OFR2 run on monoclinic Ga4TeS3 [Pm, #6], applied [100]–[010] shear of +1.12% finished: calculated Eg (direct) = 1.261 eV
TM run on trigonal CdSiS [P3m1, #156] finished: calculated Eg (direct) = 0.710 eV
DD-r2SCANH run on tetragonal CsRb3S2 [P-4m2, #115] finished: calculated Eg (direct) = 4.075 eV
B3LYP run on tetragonal BeZn3Te4 [P-4m2, #115] finished: calculated Eg (direct) = 2.891 eV